First-principles data

Crystal; Symmetry; Theory; Electronic density of states near the Fermi level (within about 0.4 eV) [states/eV per atom]
CaIrSn; P31m; rev-vdW-DF2; 0.492
L12 AuCu3; -; optB88-vdW; 0.287